Computed values

* Si (elemental silicon), Be interstitial, q = +1, S = 1/2, approximately D_3d symmetry: HSE06 net spin on all the Be atoms 0.36 electrons, net spin on all the Si atoms 0.64 electrons